Simulation summary

Q: What does LDA give for Ru2CoCu4Al (R3m)?
A: The density of states within about 0.4 eV of the Fermi level is 0.838 states/eV per atom, the spin polarisation near the Fermi level is -15.69 % and the largest spin moment on one atom is 1.464 μB.

Task: estimate the r2SCAN+D3(BJ) result for sulfur substituting for selenium (site 1 of 2) in Pd$_3$Se$_4$ (R-3m, no. 166) (1 in 16).
Answer: lattice constant a 3.735 Å, lattice constant c 33.48 Å, mean distance from the doped site to its 3 nearest neighbours 2.421 Å and change in volume per atom -0.666 %

Task: estimate the PBEsol result for Nb$_5$Ru$_6$Pd (Immm, no. 71).
Answer: density of states within about 0.4 eV of the Fermi level 0.775 states/eV per atom

Task: estimate the PBEsol result for CaLaZn (I4mm).
Answer: elastic Debye temperature 229.6 K

Task: estimate the HSE06 result for a (100) surface slab of CaNiPN (about 7 Å thick (on the ordered crystal's own axes)).
Answer: computed band gap 0.00 eV

Task: estimate the vdW-DF-cx result for Ge$_8$Si$_5$C$_3$ (Cm, no. 8).
Answer: density of states within about 0.4 eV of the Fermi level 0.130 states/eV per atom

Task: estimate the HSE06 result for K$_2$Pd$_2$CoS$_4$ (Fmmm, no. 69) (remark: doubtful: it includes the strain energy of another functional's geometry).
Answer: energy of formation -0.89 eV/atom

Task: estimate the HSE06 result for the (100) surface of Ca2HfO4 (Pbam) (5.7 Å film).
Answer: electron affinity 2.92 eV

Q: What does PET-OMat-S (machine-learned potential) give for ZrNb$_2$CrC$_4$ (R3m, no. 160) (remark: without LO-TO splitting)?
A: The top optical phonon is 636 cm-1.

Q: What does LDA give for a neutral S interstitial in LaAuS2 (Pc) (32-atom cell, from the pure elements) (remark: doubtful: it includes the strain energy of another functional's geometry)?
A: The defect formation energy is -0.60 eV.

Q: What does r2SCAN give for titanium substituting for scandium (next to 6 C) in ScAl$_2$CNO (R-3m, no. 166) (1 in 6) (remark: doubtful)?
A: The net spin moment of the cell is 0.349 μB and the largest spin moment on one atom is 0.143 μB.

Task: estimate the r2SCAN result for the (010) surface of TlGaO2 (Ima2) (8.0 Å film).
Answer: electron affinity 2.43 eV